Calculated properties

## wurtzite ZnO (P63mc), Tc on Zn's site, charge +3, spin 1, about C3v symmetry, nucleus: Tc with 5 O at 1.83 to 2.11 Å, part of the defect and with the most spin
HSE06 results
remark: transition-metal guests' couplings missed their lab check; the orbital term is left out, and may be large
smallest-magnitude principal value of the ⁹⁹Tc hyperfine tensor: -199 MHz
⁹⁹Tc HFC tensor principal component (intermediate in magnitude): -390 MHz
⁹⁹Tc hyperfine A-tensor eigenvalue with the largest absolute value: -390 MHz
core-polarisation contribution to the ⁹⁹Tc Fermi contact term: -79.0 MHz